DFT results

- Pt at the Σ5 (310)[001] symmetric tilt grain boundary in fcc Rh, substituting for Rh 0.6 Å from the boundary plane, one solute atom per 0.91 nm²: r2SCAN meta-GGA (remark: this method missed its lab check) segregation energy from a substitutional site in bulk Rh (negative if bound) -0.15 eV